Calculated properties

HSE06 on r2SCAN+rVV10 geometries predicts that antipolar o-HfO2 (Pbca) with Ti substituted at 6.25% of the cation sites (Hf30Ti2O64 SQS supercell, one configuration, matched to the polar phase's (111) plane at -2% biaxial strain, own lowest-energy orientation) (remark: not checked against measurements) has a ΔE vs. polar Pca21 film of -22.4 meV per formula unit.
r2SCAN+rVV10 gives vacancy-compensated Gd-doped Hf0.5Zr0.5O2 in the antipolar Pbca structure, 12.5% Gd on cation sites, 3.12% V_O on O sites (Hf14Zr14Gd4O62 SQS supercell, one configuration, matched to the polar phase's (111) plane at +2% biaxial strain, own lowest-energy orientation) (remark: not checked against measurements; the polar phase is strongly distorted) a ΔE vs. polar Pca21 film of -8.6 meV per formula unit.
r²SCAN gives vacancy-compensated Gd-doped ZrO2 in the antipolar Pbca structure, 12.5% Gd on cation sites, 3.12% V_O on O sites (Zr28Gd4O62 SQS supercell, one configuration, matched to the polar phase's (111) plane at 0% biaxial strain, own lowest-energy orientation) (remark: not checked against measurements; a more distorted form of the stress-free polar phase is lower) a ΔE vs. polar Pca21 film of -14.0 meV per formula unit.
HSE06 on r2SCAN+rVV10 geometries predicts that vacancy-compensated Ga-doped ZrO2 in the antipolar Pbca structure, 12.5% Ga on cation sites, 3.12% V_O on O sites (Zr28Ga4O62 SQS supercell, one configuration, matched to the polar phase's (111) plane at +2% biaxial strain, own lowest-energy orientation) (remark: not checked against measurements; the polar phase is strongly distorted) has a ΔE vs. polar Pca21 film of 58.3 meV per formula unit.
r²SCAN predicts that antipolar orthorhombic (Pbca) ZrO2 with La on 6.25% of the cation sites and Ta on 6.25% of the cation sites (clamped to the polar phase's (001) plane at +2% biaxial strain, in its own lowest orientation, one quasi-random Zr28La2Ta2O64 cell) (remark: not checked against measurements) has a ΔE vs. polar Pca21 film of -5.8 meV per formula unit.
r2SCAN+rVV10 predicts that P42/nmc-phase Hf0.5Zr0.5O2 whose cation sites are 3.12% Sr and whose O sites are 1.56% vacant, the vacancies compensating the dopant (Zr16Hf15SrO63 SQS supercell, one configuration, matched to the polar phase's (001) plane at -1% biaxial strain, own lowest-energy orientation) (remark: this method missed its lab check) has a ΔE vs. polar Pca21 film of 41.8 meV per formula unit.
LDA predicts that tetragonal (P42/nmc) HfO2 with Ca on 6.25% of the cation sites and compensating vacancies on 3.12% of the O sites (clamped to the polar phase's (001) plane at -2% biaxial strain, in its own lowest orientation, one quasi-random Hf30Ca2O62 cell) (remark: the same calculation in r2SCAN+rVV10 missed its lab check; the tetragonal cell is distorted, and is tetragonal only on average) has a ΔE vs. polar Pca21 film of -14.5 meV per formula unit.
LDA predicts that tetragonal (P42/nmc) HfO2 co-doped with 6.25 at.% La and 6.25 at.% Ta (cation basis) (Hf28La2Ta2O64 SQS supercell, one configuration, matched to the polar phase's (001) plane at 0% biaxial strain, own lowest-energy orientation) (remark: the same calculation in r2SCAN+rVV10 missed its lab check; the tetragonal cell is distorted, and is tetragonal only on average) has a ΔE vs. polar Pca21 film of 39.5 meV per formula unit.
r2SCAN+rVV10 gives antipolar orthorhombic (Pbca) Hf0.5Zr0.5O2 with Al on 6.25% of the cation sites and Ta on 6.25% of the cation sites (clamped to the polar phase's (001) plane at -2% biaxial strain, in its own lowest orientation, one quasi-random Hf14Zr14Al2Ta2O64 cell) (remark: not checked against measurements) a ΔE vs. polar Pca21 film of -12.9 meV per formula unit.
HSE06 on r2SCAN+rVV10 geometries predicts that vacancy-compensated Lu-doped ZrO2 in the antipolar Pbca structure, 6.25% Lu on cation sites, 1.56% V_O on O sites (Zr30Lu2O63 SQS supercell, one configuration, matched to the polar phase's (111) plane at +2% biaxial strain, own lowest-energy orientation) (remark: not checked against measurements) has a ΔE vs. polar Pca21 film of 3.6 meV per formula unit.